First-principles data

## MgHfPtZn in F-43m
SCAN+rVV10 results
DOS within ~0.2 eV of E_F: 0.421 states/eV per atom
mean Fermi speed: 4.549 10⁵ m/s

## Mg2MnPd3 in P-3m1, (10-10) surface, 3.8 Å film
PBEsol results
remark: not the ground state; doubtful
DOS within ~0.2 eV of E_F: 0.423 states/eV per atom

## YCo4Sn2Ge4 (yttrium cobalt tin germanide) in I-42m, (100) face, 9.8 Å film
HSE06 results
DOS within ~0.2 eV of E_F: 0.202 states/eV per atom

## TiF (titanium fluoride) in R-3m
r2SCAN results
DOS within ~0.2 eV of E_F: 0.327 states/eV per atom
mean Fermi speed: 1.576 10⁵ m/s

## Pu2Pt2In intermetallic in P4/mbm, (100) face, 3.8 Å film
PBEsol results
remark: not the ground state
DOS within ~0.2 eV of E_F: 4.194 states/eV per atom
spin polarization near the Fermi level: 91.17 %

## V4Mo in R-3m, (0001) surface, 13.0 Å film
r2SCAN-L results
DOS within ~0.2 eV of E_F: 1.580 states/eV per atom

## SrPdSb (strontium palladium antimonide) in P-6m2, (11-20) face, 11.3 Å film
PBEsol results
DOS within ~0.2 eV of E_F: 0.592 states/eV per atom

## TaV5C4 (tantalum vanadium carbide), thin film exposing the (100) face, about 12 Å thick (on the ordered crystal's own axes)
WC results
DOS within ~0.2 eV of E_F: 0.845 states/eV per atom

## Y3Co intermetallic in Pnma, (100) face, 3.4 Å film
MS1 results
DOS within ~0.2 eV of E_F: 1.089 states/eV per atom

## Ca3Mg4 intermetallic in I4/mmm, (101) face, 7.4 Å film
WC results
DOS within ~0.2 eV of E_F: 0.900 states/eV per atom

## Li2PtAl intermetallic in F-43m
v2-sregTM results
DOS within ~0.2 eV of E_F: 0.342 states/eV per atom
mean Fermi speed: 8.632 10⁵ m/s

## MoAl4 in I4/m, (100) surface, 6.5 Å film
PBEsol results
DOS within ~0.2 eV of E_F: 0.554 states/eV per atom

## BaY3Ru intermetallic in Pmma, (001) face, 6.6 Å film
BLYP results
DOS within ~0.2 eV of E_F: 1.312 states/eV per atom

## La2RhSn4 intermetallic in Amm2, (110) face, 8.1 Å film
vdW-DF3-opt1 results
DOS within ~0.2 eV of E_F: 0.713 states/eV per atom

## Hf2CSb in R-3m, (11-20) face, 10.1 Å film
PBEsol results
DOS within ~0.2 eV of E_F: 0.560 states/eV per atom

## ThSe (thorium selenide), thin film exposing the (110) face, about 10 Å thick
PBEsol results
DOS within ~0.2 eV of E_F: 1.287 states/eV per atom